Calculated properties

Within DFT (r2SCAN), Zn15PdTe15 in Pmn2_1 is found to have a B0 of 49 GPa. Within DFT (r2SCAN), Ti2Co3Ni3 in Pmmm is found to have a B0 of 199 GPa. Ga7TcSi8O28 in P1 was studied in DFT (r2SCAN), where its B0 equals 126 GPa. monoclinic As2Se3 in P21/c was studied in r2SCAN+D4, where its B0 equals 19 GPa. Experimentally, As2Se3 (amorphous) has a bulk modulus of 14.038 GPa (298 K, isothermal, ultrasonic interferometry). Zn8Ga3CrO8N4 in P1 was studied in DFT (r2SCAN), where its B0 equals 162 GPa. Hf2Al4Si2C7 in R-3m was studied in DFT (r2SCAN), where its B0 equals 200 GPa. Within DFT (r2SCAN), Be3Al4O9 in P-1 is found to have a B0 of 206 GPa. Ti3Ta5Ir8Cu3Si8 in Amm2 was studied in DFT (r2SCAN), where its B0 equals 220 GPa. Within DFT-PBEsol, ScRu4Ge2 in P4_2/mnm is found to have a B0 of 211 GPa. Within DFT (r2SCAN), Zr2O in P-3m1 is found to have a B0 of 172 GPa. Within DFT (r2SCAN), Pd5Bi in P-3m1 is found to have a B0 of 156 GPa. K2AgP in Cmcm was studied in r2SCAN+rVV10, where its B0 equals 27 GPa.